Simulation summary

hybrid DFT (HSE06) predicts that ScInO3 (space group R32) (+3% biaxial strain in the (0001) plane) has a calculated E_g^dir of 4.218 eV.